First-principles data

Calculations on InAlGa2As4 [P-42m] with DFT-HSE06 (remark: doubtful: it includes the strain energy of another functional's geometry) yield a mixing energy relative to InGa3As4 and InAl3As4 in the P-43m structure of 0.187 meV atom⁻¹.